First-principles data

When the etch step PF3(g) → F (on 1 Zr) + PF2 (on 1 O and 2 Zr) (PF3 breaking its P-F bond) on bare monoclinic ZrO2(-111) (1.33 nm² cell) is calculated with r2SCAN+rVV10 (remark: the path starts from an adduct), the zero-point contribution to the adsorption energy of the reactant is 0.04 eV.
We ran scalar-relativistic PBE0 on a single gas-phase pair of neutral Ar and Sr atoms (lowest state identified, atoms colliding head-on, vs. initial relative kinetic energy) (remark: not checked against measurements) and found that its r_min at 1 eV is 2.487 Å, its r_min at 3 eV is 2.134 Å, its r_min at 10 eV is 1.778 Å, its r_min at 30 eV is 1.447 Å, its r_min at 100 eV is 1.091 Å and its r_min at 300 eV is 0.808 Å.